barium strontium iron oxide (BaSr2FeO5), (010) thin film, about 12 Å thick (on the ordered crystal's own axes)
functional: r²SCAN
remark: doubtful
DOS within ~0.2 eV of EF: 0.041 states/eV per atom
spin polarization near EF: 99.99 %

intermetallic TaRh2Zn (100) in I4/mmm, 6.1 Å film
functional: BLYP
DOS within ~0.2 eV of EF: 1.005 states/eV per atom

intermetallic NbAu2Ag in R3m
functional: r²SCAN
DOS within ~0.2 eV of EF: 0.560 states/eV per atom
average Fermi velocity: 5.718 10⁵ m/s

intermetallic Ta4W (100) in I4/m, 3.6 Å film
functional: rVV10
DOS within ~0.2 eV of EF: 1.292 states/eV per atom

ZrAu in P4/mmm
functional: LDA+SOC
DOS within ~0.2 eV of EF: 1.113 states/eV per atom
average Fermi velocity: 4.971 10⁵ m/s

tantalum ruthenium germanide (TaRuGe) in P-6m2, (11-20) surface plane, 8.5 Å film
functional: PBEsol
DOS within ~0.2 eV of EF: 0.957 states/eV per atom

SrAuIn in Pnma, (010) surface, 4.7 Å film
functional: r²SCAN
DOS within ~0.2 eV of EF: 0.625 states/eV per atom

AlMn4C2As (11-20) in P-6m2, 5.8 Å film
functional: HISS
DOS within ~0.2 eV of EF: 0.309 states/eV per atom
spin polarization near EF: 16.32 %
largest local spin magnetic moment μ_spin: 3.314 Bohr magnetons

Co2Fe in I4/mcm
functional: PBEsol
DOS within ~0.2 eV of EF: 1.131 states/eV per atom
spin polarization near EF: 2.25 %
largest local spin magnetic moment μ_spin: 1.653 Bohr magnetons

intermetallic ZrMo4 (100) in I4/m, 3.6 Å film
functional: r²SCAN
DOS within ~0.2 eV of EF: 1.034 states/eV per atom

Zr2BTe in P63/mmc
functional: PBEsol
DOS within ~0.2 eV of EF: 0.526 states/eV per atom
G_VRH: 84.06 GPa
VRH-averaged elastic modulus E: 206.8 GPa
C11: 206.6 GPa
C12: 76.28 GPa
C13: 86.35 GPa

barium copper bismuth arsenide (BaCuBiAs) in P4/nmm, (100) surface plane, 8.7 Å film
functional: HSE06
DOS within ~0.2 eV of EF: 0.271 states/eV per atom